[r2SCAN molecular dynamics] Sb2Te3, Sb knock-on, tetradymite structure, bonded to 6 Te, 140-atom cell at 0 K, at r2SCAN+rVV10's lattice, kicked along [-0.84 1 -0.16 -0.28], 14° from pointing at a bonded neighbour, on a line that passes 0.8 Å from the Te atom 3.1 Å ahead, one trajectory after a recoil of 10.9 eV (remark: an atom ends near the limit at which its site counts as vacant): number of Sb lattice sites left unoccupied = 1, number of Te lattice sites left unoccupied = 0.00